DFT results

1. TaW<sub>2</sub>Mo (space group Imm2, no. 44), neutral antisite tungsten on the molybdenum sublattice, cell size N<sub>atoms</sub> = 36: HSE06 hybrid DFT density of states within about 0.4 eV of the Fermi level 0.329 states/eV per atom
2. Zr<sub>2</sub>Mo<sub>2</sub>C<sub>3</sub> (space group P-1, no. 2), boron substituting for carbon (next to 3 Mo and 3 Zr), 1 of 15 replaced: r2SCAN meta-GGA density of states within about 0.4 eV of the Fermi level 0.436 states/eV per atom